DFT results

r2SCAN predicts that Co at an interstitial site (Coᵢ) in Th3P4-type zirconium(IV) nitride has an interstitial cobalt binding energy of -4.72 eV, a relaxation volume Ω_rel of an interstitial cobalt atom of 24.6 Å3 and a Δμ_tot of the cell upon incorporation of a single Co atom of 1 μB.
r2SCAN+U predicts that Co at an interstitial site (Coᵢ) in triclinic Sr₁₁LaFe₆Mo₆O₃₆ [P1] has an interstitial cobalt binding energy of -3.30 eV, a relaxation volume Ω_rel of an interstitial cobalt atom of 17.7 Å3 and a Δμ_tot of the cell upon incorporation of a single Co atom of -1 μB.
r2SCAN gives interstitial Co in beta-CdP2 [P43212] (remark: with the framework broken) an interstitial cobalt binding energy of -1.42 eV.
r2SCAN predicts that Co at an interstitial site (Coᵢ) in triclinic Ni₇PdSi₈ [P1̄] (remark: with one Ni atom pushed out of its site, with the framework broken) has an interstitial cobalt binding energy of -0.47 eV.
r2SCAN predicts that the Co self-interstitial (Coᵢ) in monoclinic FeCo₄Ga [C2/m] has an interstitial cobalt binding energy of -4.09 eV, a relaxation volume Ω_rel of an interstitial cobalt atom of 19.8 Å3 and a Δμ_tot of the cell upon incorporation of a single Co atom of 1.86 μB.
LDA predicts that Co at an interstitial site (Coᵢ) in monoclinic Pt₂Ge₅ [C2/c] has an interstitial cobalt binding energy of 0.01 eV, a relaxation volume Ω_rel of an interstitial cobalt atom of 8.1 Å3 and a Δμ_tot of the cell upon incorporation of a single Co atom of 0.00 μB.
r2SCAN predicts that Co at an interstitial site (Coᵢ) in orthorhombic YTa₂N₄ [Cmcm] has an interstitial cobalt binding energy of -1.16 eV, a relaxation volume Ω_rel of an interstitial cobalt atom of 6.9 Å3 and a Δμ_tot of the cell upon incorporation of a single Co atom of 0.00 μB.
r2SCAN+rVV10 gives Co at an interstitial site (Coᵢ) in cubic In₄As₃P [P4̄3m] (remark: may include the filling of a band) an interstitial cobalt binding energy of -2.53 eV.
r2SCAN predicts that interstitial Co in MgB9N [R-3m] has an interstitial cobalt binding energy of -3.67 eV, a relaxation volume Ω_rel of an interstitial cobalt atom of 7.5 Å3 and a Δμ_tot of the cell upon incorporation of a single Co atom of 1 μB.